{"formula": "Al5InPAs5", "sg": "R3", "xc": "PET-OMAD-S+D3(BJ) (machine-learned potential)", "elastic modulus C44 [GPa]": 28.00, "highest Γ-point phonon frequency of the simulation cell [1/cm]": 414.2, "E_mix (ref. In6PAs5 and Al6PAs5, both R3) [meV per atom]": 4.230, "isotropic Poisson ratio (VRH)": 0.298, "empirical Vickers hardness estimate [GPa]": 5.107, "aggregate compressional wave velocity V_P [km/s]": 5.409}
{"formula": "aluminium sulfide (Al2S3)", "sg": "R-3c", "xc": "r2SCAN", "elastic modulus C44 [GPa]": 53.94, "isotropic Poisson ratio (VRH)": 0.262, "aggregate compressional wave velocity V_P [km/s]": 8.027, "transverse elastic wave velocity in the polycrystal [km/s]": 4.560, "Debye temperature from elastic constants [K]": 585.0}
{"formula": "ordered TaW0.5Mo0.5", "sg": "P4/mmm", "xc": "EAM (force field)", "elastic modulus C44 [GPa]": 108.7, "isotropic Poisson ratio (VRH)": 0.318, "aggregate compressional wave velocity V_P [km/s]": 4.727, "transverse elastic wave velocity in the polycrystal [km/s]": 2.440, "Debye temperature from elastic constants [K]": 317.9}
{"formula": "TaNbC", "sg": "P3m1", "xc": "PET-OMAD-S (machine-learned potential)", "elastic modulus C44 [GPa]": 65.86, "isotropic Poisson ratio (VRH)": 0.314}
{"formula": "Nb5Pd4Au", "sg": "P4/mmm", "xc": "PET-OMAD-S (machine-learned potential)", "elastic modulus C44 [GPa]": 115.9, "isotropic Poisson ratio (VRH)": 0.309, "aggregate compressional wave velocity V_P [km/s]": 5.084, "transverse elastic wave velocity in the polycrystal [km/s]": 2.674, "Debye temperature from elastic constants [K]": 353.7}
{"formula": "SrSiV2O8", "sg": "P-3", "xc": "GAM", "remark": "doubtful: the cell is unstable against strain in DFT", "elastic modulus C44 [GPa]": 38.16, "isotropic Poisson ratio (VRH)": 0.299, "aggregate compressional wave velocity V_P [km/s]": 6.348, "transverse elastic wave velocity in the polycrystal [km/s]": 3.396, "Debye temperature from elastic constants [K]": 470.9}
{"formula": "PdAuIn2", "sg": "P-3m1", "xc": "MACE-MPA-0 (machine-learned potential)", "elastic modulus C44 [GPa]": 30.31, "isotropic Poisson ratio (VRH)": 0.412}
{"formula": "La2RhNiB2N2", "sg": "P-4m2", "xc": "MACE-MPA-0 (machine-learned potential)", "elastic modulus C44 [GPa]": 51.79, "isotropic Poisson ratio (VRH)": 0.302}
{"formula": "LaYAu4", "sg": "P4/mmm", "xc": "MACE-MPA-0 (machine-learned potential)", "elastic modulus C44 [GPa]": 13.56, "isotropic Poisson ratio (VRH)": 0.363, "aggregate compressional wave velocity V_P [km/s]": 3.004, "transverse elastic wave velocity in the polycrystal [km/s]": 1.393, "Debye temperature from elastic constants [K]": 164.4}
{"formula": "Au4Ag5", "sg": "I4/mmm", "xc": "EAM (force field)", "elastic modulus C44 [GPa]": 49.97, "isotropic Poisson ratio (VRH)": 0.377, "aggregate compressional wave velocity V_P [km/s]": 3.373, "transverse elastic wave velocity in the polycrystal [km/s]": 1.499, "Debye temperature from elastic constants [K]": 196.4}
{"formula": "Ba3Fe2O8", "sg": "R-3m", "xc": "CHGNet 0.3.0 (machine-learned potential)", "elastic modulus C44 [GPa]": 22.24, "isotropic Poisson ratio (VRH)": 0.416}
{"formula": "BaLaPd2Ga2", "sg": "P-3m1", "xc": "MACE-MPA-0 (machine-learned potential)", "elastic modulus C44 [GPa]": 21.05, "isotropic Poisson ratio (VRH)": 0.358, "aggregate compressional wave velocity V_P [km/s]": 3.347, "transverse elastic wave velocity in the polycrystal [km/s]": 1.575, "Debye temperature from elastic constants [K]": 179.4}
{"formula": "K3H2F", "sg": "P-3m1", "xc": "HISS", "elastic modulus C44 [GPa]": 14.76, "isotropic Poisson ratio (VRH)": 0.220, "aggregate compressional wave velocity V_P [km/s]": 4.564, "transverse elastic wave velocity in the polycrystal [km/s]": 2.735, "Debye temperature from elastic constants [K]": 326.1}
{"formula": "In2Ga3As4Sb", "sg": "I-4m2", "xc": "PET-MAD-S 1.6+D3(BJ) (machine-learned potential)", "elastic modulus C44 [GPa]": 38.26, "isotropic Poisson ratio (VRH)": 0.277, "empirical Vickers hardness estimate [GPa]": 4.635, "aggregate compressional wave velocity V_P [km/s]": 4.232, "transverse elastic wave velocity in the polycrystal [km/s]": 2.351, "Debye temperature from elastic constants [K]": 264.1}
{"formula": "MnCo4Ge6", "sg": "I-42m", "xc": "PET-OMat-S (machine-learned potential)", "elastic modulus C44 [GPa]": 66.89, "isotropic Poisson ratio (VRH)": 0.302, "aggregate compressional wave velocity V_P [km/s]": 5.555, "transverse elastic wave velocity in the polycrystal [km/s]": 2.955, "Debye temperature from elastic constants [K]": 401.8}
{"formula": "Sr2NiF6", "sg": "P-3m1", "xc": "PET-OMat-S (machine-learned potential)", "elastic modulus C44 [GPa]": 30.41, "highest Γ-point phonon frequency of the simulation cell [1/cm]": 463.9, "isotropic Poisson ratio (VRH)": 0.320, "aggregate compressional wave velocity V_P [km/s]": 4.988, "transverse elastic wave velocity in the polycrystal [km/s]": 2.569, "Debye temperature from elastic constants [K]": 362.8}
{"formula": "CsAlTe2", "sg": "I4/mcm", "xc": "PET-MAD-S 1.6 (machine-learned potential)", "elastic modulus C44 [GPa]": 9.75, "isotropic Poisson ratio (VRH)": 0.256, "aggregate compressional wave velocity V_P [km/s]": 2.704, "transverse elastic wave velocity in the polycrystal [km/s]": 1.549, "Debye temperature from elastic constants [K]": 152.9}
{"formula": "V2Pd", "sg": "P4/nmm", "xc": "PET-OMat-S (machine-learned potential)", "elastic modulus C44 [GPa]": 48.01, "isotropic Poisson ratio (VRH)": 0.382, "aggregate compressional wave velocity V_P [km/s]": 5.332, "transverse elastic wave velocity in the polycrystal [km/s]": 2.333, "Debye temperature from elastic constants [K]": 324.8}
{"formula": "KNaPH", "sg": "P3m1", "xc": "PBEsol", "elastic modulus C44 [GPa]": 4.87, "isotropic Poisson ratio (VRH)": 0.280, "aggregate compressional wave velocity V_P [km/s]": 4.231, "transverse elastic wave velocity in the polycrystal [km/s]": 2.337, "Debye temperature from elastic constants [K]": 275.3}
{"formula": "Ti4SnC2Se", "sg": "P-6m2", "xc": "PET-OMat-S (machine-learned potential)", "elastic modulus C44 [GPa]": 106.2, "isotropic Poisson ratio (VRH)": 0.218, "aggregate compressional wave velocity V_P [km/s]": 6.783, "transverse elastic wave velocity in the polycrystal [km/s]": 4.073, "Debye temperature from elastic constants [K]": 552.5}
{"formula": "AuCu2Sn3", "sg": "P-3m1", "xc": "PET-MAD-S 1.6 (machine-learned potential)", "elastic modulus C44 [GPa]": 34.58, "isotropic Poisson ratio (VRH)": 0.348, "aggregate compressional wave velocity V_P [km/s]": 3.579, "transverse elastic wave velocity in the polycrystal [km/s]": 1.726, "Debye temperature from elastic constants [K]": 212.7}
{"formula": "AuAlS2", "sg": "C2/m", "xc": "MACE-MPA-0 (machine-learned potential)", "elastic modulus C44 [GPa]": 18.11, "isotropic Poisson ratio (VRH)": 0.332, "aggregate compressional wave velocity V_P [km/s]": 4.527, "transverse elastic wave velocity in the polycrystal [km/s]": 2.271, "Debye temperature from elastic constants [K]": 279.9}
{"formula": "La2Pt2In", "sg": "P4/mbm", "xc": "PET-MAD-S 1.6 (machine-learned potential)", "elastic modulus C44 [GPa]": 33.63, "isotropic Poisson ratio (VRH)": 0.347, "aggregate compressional wave velocity V_P [km/s]": 3.385, "transverse elastic wave velocity in the polycrystal [km/s]": 1.636, "Debye temperature from elastic constants [K]": 187.7}
{"formula": "AgHg2AlSe4", "sg": "I-42m", "xc": "PET-OMat-S (machine-learned potential)", "elastic modulus C44 [GPa]": 22.44, "isotropic Poisson ratio (VRH)": 0.345, "aggregate compressional wave velocity V_P [km/s]": 3.251, "transverse elastic wave velocity in the polycrystal [km/s]": 1.583, "Debye temperature from elastic constants [K]": 174.4}